First-principles data

Calculations on an ordered monolayer of the sulfonic acid C6H6O3S (R-SO3H → RSO3* + ½ H2, R = phenyl) on bare Mo(110) (4.09 molecules per nm², 2 per cell) with rev-vdW-DF2 yield an average number of molecule–surface bonds of 3 per molecule and a mean bonding distance between oxygen in the molecule and molybdenum in the surface of 2.25 Å. Calculations on an O atom (bonded to 1 Ga and 3 Zn; 3.26 Å from the defect) at interstitial H (charge -1; as a hydroxyl; nearest metals Zn at 2.5 Å, Zn at 2.6 Å, Ga at 2.7 Å, In at 2.7 Å and In at 2.8 Å) in amorphous oxide with a metal composition of In:Ga:Zn = 5:1:6 with LAK on r2SCAN geometries (remark: such values missed their lab check; a learned potential made the glass; it may ionize in a larger cell; metals trap two of the electrons, and in HSE06 such forms are almost never as stable as charge +1; includes a lasting rearrangement of the glass) yield a C_Q (e²qQ/h) of ¹⁷O of -3.34 MHz. With PBEsol ΔSCF on r2SCAN+rVV10 geometries, we obtain for a surface Hf atom (bonded to 8 O; 2.1 Å below the adsorbate-free surface's top heavy atom) beside reacted F2 (split into 2 × F (on Hf)) on hydroxylated m-HfO2(-111) with 2.3 terminal OH, 2.3 bridging OH and 2.3 H2O per nm² (coverage 0.76 per nm²) (remark: its lab check passed, but had no case like this; other products may be lower; less sure for a transition metal in a compound) a Hf 4f7/2 binding energy shift relative to the substrate peak of 0.15 eV. Calculations on a Ga atom (bonded to 4 O; 3.86 Å from the defect) at interstitial H (charge -1; as H on metal; nearest metals Zn at 1.7 Å, Ga at 1.8 Å, Zn at 3.1 Å, Zn at 3.2 Å and Ga at 3.2 Å) in amorphous Ga-Zn oxide (Ga:Zn = 1:1) with r2SCAN (remark: such values missed their lab check; a learned potential made the glass; usually not the lowest form at this charge) yield a quadrupole interaction constant C_Q of the ⁷¹Ga nucleus of -24.2 MHz and a η (EFG) of 0.31. With RPBE ΔSCF on r2SCAN+rVV10 geometries, we obtain for a surface Al atom (bonded to 9 Al, and to F of the adsorbate; 0.2 Å above the adsorbate-free surface's top heavy atom) beside reacted ClF3 (split into Cl (on Al) and 3 × F (on Al)) on bare Al(111) (coverage 0.91 per nm²) (remark: its lab check passed, but had no case like this; other products may be lower) a binding energy of the Al 2p3/2 photoemission line (zero at the Fermi level, calibrated using one measured line) of 73.25 eV and an Al 2p3/2 binding energy shift relative to the substrate peak of 0.61 eV. With optB88-vdW//rev-vdW-DF2, we obtain for the reaction Cu(C2H5)* → Cu* + C2H5* on Al/Cu-terminated η2-CuAl(001) (axes b < c < a) (remark: this method puts whole depositions too far uphill) an energy change of the surface reaction, each species adsorbed on its own of -0.05 eV. Calculations on an In atom (with a share of the trapped electrons; neighbours O at 2.11, 2.16, 2.19 and 2.44 Å; nearest metal Ga at 2.57 Å; 1.87 Å from the defect) at an O vacancy with one H 2.4 Å away (charge -1; as H on metal; the missing O was bonded to 1 In and 2 Ga; the metals nearest to the vacant site are Ga at 1.3 Å, In at 1.9 Å, Ga at 2.2 Å, Ga at 3.6 Å and In at 3.6 Å) in amorphous ternary oxide containing indium and gallium in a mole ratio of 1 to 1 with r2SCAN (remark: not checked against measurements; a learned potential made the glass; metals trap two of the electrons, and in HSE06 such forms are almost never as stable as charge +1; without the cell's charged background, about 0.2 eV higher per unit of positive charge; with the core hole its sign may differ) yield an In 1s binding energy shift without final-state effects, relative to the In average in the defect-free film of -0.10 eV and an initial-state contribution to the In 1s binding energy shift, referenced to the same atom with no defect present of 0.32 eV. With r2SCAN, we obtain for an O atom (bonded to 3 Zn; 3.62 Å from the defect) at interstitial H (charge +1; as a hydroxyl; nearest metals Zn at 2.4 Å, Ga at 2.4 Å, Ga at 2.5 Å, Zn at 2.6 Å and Ga at 2.7 Å) in amorphous ternary oxide containing gallium and zinc in a mole ratio of 2 to 1 (remark: such values missed their lab check; a learned potential made the glass) a C_Q (e²qQ/h) of ¹⁷O of 5.05 MHz and a η (EFG) of 0.48. Calculations on the reaction F* + H* → HF(g) (recombinative desorption) at the two atoms of one dimer (C-F and C-H) on otherwise H-covered diamond(001)-2×1 (1.01 nm² cell) with ωB97M-V//r2SCAN+rVV10 with a CCSD(T) cluster correction (remark: r2SCAN+rVV10 missed its lab check on barriers) yield an Ea of 3.76 eV and an activation energy of the reverse reaction starting from the adsorbed products of 1.12 eV. Calculations on NiCp(NO) adsorbed on Al/Ni-terminated NiAl(110) precovered with 22.4 Ni per nm² (0.94 nm² cell) with optB88-vdW//rev-vdW-DF2 (remark: the same calculation in rev-vdW-DF2 missed its lab check on clean surfaces; the surface itself rearranges; the layer rearranges into a higher form than its reference, and a lower one may exist; an adsorbed state may be short-lived; it binds differently on the clean surface) yield a change in adsorption energy relative to the clean surface (positive = weaker binding) of -1.51 eV. Calculations on the reaction Se-Se + CH3OH → Se-OCH3 + H-Se of one molecule with one Se-Se bond in GeSe2 (amorphous) (at one 2.34 Å bond picked as typical, with the attacked Se bonded to 1 Se and 1 Ge, and the leaving Se to 1 Se and 1 Ge at an angle of 98° to the bond) with r2SCAN+rVV10 (remark: a learned potential made the glass; other bonds change too; counted from a lower form of the glass) yield a zero-point energy (ZPE) contribution to the transition state energy, referenced to the isolated molecule and the empty glass of -0.11 eV. With DD-PBE0 on HSE06 geometries, we obtain for Bi on Si's site next to S on Si's site in diamond cubic Si in Fd-3m (charge 0, spin 1/2, about Cs symmetry, nucleus: Bi with 3 Si at 2.62 Å, part of the defect, 3.82 Å from the atom with the most spin) (remark: probably depends on the cell's size; rough, as it's sensitive to the k-mesh; the isotropic part lacks core polarization) a Fermi contact hyperfine coupling of ²⁰⁹Bi of 460 MHz and an anisotropic ²⁰⁹Bi hyperfine constant b (A∥ = a + 2b) of 0.76 MHz.